Calculated properties

compound & system & functional & ionization potential [eV] \\
\hline
GeBi2Te4 & freestanding sheet & WC & 5.25 \\